Simulation summary

## NiO8Cl2, 2D sheet
HSE results
largest spin moment on one atom: 1.757 μB